- (101)-oriented alpha-cristobalite SiO2 with 4.9 Q3 Si-OH surface sites per nm², band of the O-H stretch of weakly hydrogen-bonded OH bonded to Si (the higher in wavenumber of 2 such; 2 modes per cell) at the reacting site before the step O-H* + Mo(NtBu)2(NMe2)2 → O-Mo(NtBu)2(NMe2)* + HNMe2, 1.6 nm² cell: PBEsol (remark: not checked against measurements) absolute IR intensity A per cell (E-field perpendicular to the surface) 2.6 km/mol
- (0001) surface of β-Si3N4 bearing 6.0 NH2 and 6.0 NH per square nanometer, band of the antisymmetric Hf-N stretch of NH2 bonded to Hf (2 modes per cell) at the reacting site after the step N-HfCl(NH2)2* + NH3 → N-Hf(NH2)3* + HCl (earlier: HfCl4 binds at N-H and loses Cl as HCl, then NH3 replaces the grafted group's Cl with NH2, releasing HCl (twice)), 1.5 nm² cell: PBEsol (remark: not checked against measurements; the product may have lower forms; less sure, as it couples to atoms that were held) absolute IR intensity A per cell (E-field perpendicular to the surface) 3.2 km/mol